CoSi2 (space group Fm-3m) (fluorite-type structure, in shear on (110) along [1-10], other stresses relaxed) was studied in DFT-r2SCAN, where its distance between the Si-Si neighbours that the load stretches most (at 0% shear strain) equals 2.656 Å, its distance between the Si-Si neighbours that the load stretches most (at 1.4% shear strain) equals 2.675 Å, its distance between the Si-Si neighbours that the load stretches most (at 3.5% shear strain) equals 2.706 Å, its distance between the Si-Si neighbours that the load stretches most (at 7% shear strain) equals 2.759 Å, its distance between the Si-Si neighbours that the load stretches most (at 10.5% shear strain) equals 2.817 Å and its distance between the Si-Si neighbours that the load stretches most (at 14% shear strain) equals 2.877 Å.